r²SCAN on HSE06 geometries predicts that a pair made of interstitial iron and a substitutional tin dopant in c-silicon (charge +1, spin 3/2, about C2v symmetry, nucleus: Si with 4 Si at 2.35 to 2.39 Å and 1 Fe at 2.79 Å, 2.79 Å from the atom with the most spin) has an atomic spin population (Voronoi partitioning) of -0.021 electrons.